Simulation summary

Formula  Case  Theory  Remark  Result
a free-standing (001) film of 6 cation layers cut from polar orthorhombic (Pca21) Hf0.5Zr0.5O2  polar axis c, Hf and Zr in alternate planes, with 1 HCl taken up on each face per 26 Å² cell, faces named by its polarization as cut  one-shot HSE06 on r²SCAN+rVV10 orbitals and geometries  not checked against measurements; the film left that phase as it relaxed, and what it became depends on the search; sensitive to the arrangement of H; the k-mesh can miss a band edge  ionization potential of the positively poled surface 9.05 eV; IP (P⁻ surface) 9.04 eV; electron affinity of the positive polar surface 3.84 eV; electron affinity (negative polarization face) 3.84 eV; calculated energy band gap (counting any surface states) 5.21 eV
the gas-phase reaction Hf(OMe)4(OH2) → Hf(OMe)4 + H2O  -  ωB97M-V//PBE0-D3(BJ)  not checked against measurements  bond dissociation enthalpy, ΔH_298 45.0 kJ/mol; free energy change ΔG for the reaction at 298 K, 1 bar 5 kJ/mol; free energy change ΔG for the reaction at 500 K, 1 bar -21 kJ/mol; free energy change ΔG for the reaction at 700 K, 1 bar -45 kJ/mol